Computed values

| compound | symmetry | case | functional | remark | result |
|---|---|---|---|---|---|
| InGa2AlSb4 | I-4 | - | r²SCAN | - | c13 37.16 GPa; c33 79.20 GPa; c44 38.61 GPa; Poisson's ratio νH in the Hill approximation 0.252; theoretical Vickers hardness (Hv, empirical model) 4.616 GPa; longitudinal sound speed in the polycrystalline material 4.202 km/s |
| In₄PSb₃ | #121 | at the lattice parameters of In₄AsSb₃ | PET-OMAD-S (machine-learned potential) | - | c44 27.69 GPa; Poisson's ratio νH in the Hill approximation 0.281; longitudinal sound speed in the polycrystalline material 3.541 km/s; vt (polycrystal) 1.955 km/s; Debye temperature (elastic) 202.5 K |
| LaFe₂Ga | #194 | - | HSE | - | vt (polycrystal) 2.555 km/s; Debye temperature (elastic) 307.3 K |
| MgAl₂Te₄ | #40 | - | r²SCAN | - | directionally averaged hole effective mass (harmonic mean) 0.628 m₀; Hill shear modulus 16.13 GPa; modulus of elasticity (Hill average) 41.00 GPa; Poisson's ratio νH in the Hill approximation 0.271; longitudinal sound speed in the polycrystalline material 3.478 km/s |
| Cd₂Hg₂SeTe₃ | #46 | - | DFT-LDA | doubtful: it includes the strain energy of another functional's geometry | E_f -0.21 eV/atom |
| CsGeSb | P63mc | - | GGA-PBEsol | - | wavenumber of the lowest-lying optical phonon at the Brillouin zone centre (negative if imaginary) 36.60 cm-1 |
| NaBiSn₂O₆ | #12 | - | HSE | - | E_f -1.38 eV/atom |
| TaNb₂WC₄ | #160 | - | GGA-PBEsol | - | c33 572.9 GPa; c44 265.0 GPa; Poisson's ratio νH in the Hill approximation 0.238; longitudinal sound speed in the polycrystalline material 7.415 km/s; vt (polycrystal) 4.347 km/s; Debye temperature (elastic) 649.4 K |